{"formula": "monoclinic AlCuI3Br", "sg": "Cm, no. 8", "case": "at 1.5 GPa", "xc": "PBE+D3(BJ)", "hole mass (harmonic mean over directions) [m_e]": 0.779}
{"formula": "rhombohedral aluminum indium oxide (AlInO3)", "sg": "R-3, no. 148", "xc": "WC", "hole mass (harmonic mean over directions) [m_e]": 2.144}